Simulation summary

rhombohedral Fe$_{2}$SiO$_{4}$ (R3m)
functional: DFT-r2SCAN
remark: not an altermagnet
maximum spin polarization of the current over all directions: 0.00 %
maximum altermagnetic spin splitting: 0.00 eV
average AM spin splitting: 0.000 eV

YMnNi (Imma)
functional: DFT-r2SCAN
remark: not an altermagnet
maximum spin polarization of the current over all directions: 0.00 %
maximum altermagnetic spin splitting: 0.00 eV
average AM spin splitting: 0.000 eV

monoclinic RuO(PO$_{4}$) (C2/c)
functional: DFT-r2SCAN
remark: not an altermagnet
maximum spin polarization of the current over all directions: 0.00 %
maximum altermagnetic spin splitting: 0.00 eV
average AM spin splitting: 0.000 eV

orthorhombic InOsO$_{4}$ (Pnc2)
functional: DFT-r2SCAN
remark: not an altermagnet
maximum spin polarization of the current over all directions: 0.00 %
maximum altermagnetic spin splitting: 0.00 eV
average AM spin splitting: 0.000 eV